First-principles data

| Compound | Space group | System | Functional | Remark | Specific surface energy [J m-2] |
|---|---|---|---|---|---|
| hexagonal SnVH | No. 187 | (11$\bar{2}$0)-oriented surface, 4.9 Å slab | revPBE | doubtful: it includes the strain energy of another functional's geometry | 1.15 |
| baddeleyite-type TaNO | - | (001)-oriented surface, 10.3 Å slab | MACE-MPA-0+D3(BJ) (machine-learned potential) | - | 1.89 |
| cubic PdAg$_{3}$ | No. 221 | (111)-oriented surface, 4.7 Å slab | PBE | - | 0.90 |
| δ-SnAu | No. 194 | (10$\bar{1}$0)-oriented surface, 7.5 Å slab | PBE | doubtful: it includes the strain energy of another functional's geometry | 0.57 |